Simulation summary

Calculations on Cu2CrScO4 (C2/m) with AM05 yield a magnetic moment of 0.0 μB/atom.
Calculations on FeCu4S4 (I-42m) (at 3 GPa) with HSE06 yield a magnetic moment of 0.4 μB/atom.
Calculations on Zr2FeZn (P4/mmm) with TASK yield a magnetic moment of 0.1 μB/atom.
Calculations on Fe2Pd4CuPt (Cmmm) (at 16 GPa) with GGA-PBEsol yield a magnetic moment of 0.9 μB/atom.
With SOGGA, we obtain for gamma′-trinickel aluminide (Pm-3m) (+2.4% biaxial strain in the (110) plane) a magnetic moment of 0.2 μB/atom. Measurements on unstrained Ni3Al (L12, Pm-3m) find a saturation moment per atom of 0.0575 μB.
Calculations on CoPt2Cu (P4/mmm) with SCAN yield a magnetic moment of 0.7 μB/atom.
Calculations on Mn2Ge (P63/mmc) (+4.5% shear strain between [0001] and [11-20]) with HSE06 yield a magnetic moment of 2.8 μB/atom.
With GGA-PBEsol, we obtain for Ni2PtCo (P4/mmm) a magnetic moment of 0.9 μB/atom.
Calculations on CaEuPdPtGe6 (Amm2) with GGA-PBEsol yield a magnetic moment of 0.7 μB/atom.
With LAK, we obtain for PbRuTeO6 (P312) a magnetic moment of 0.2 μB/atom.
Calculations on Mn3AuN (Pm-3m) with WC (remark: not the ground state) yield a magnetic moment of 2.0 μB/atom.
Calculations on Sr2RuInO6 (Fm-3m) with HSE12s (remark: not the ground state) yield a magnetic moment of 0.3 μB/atom.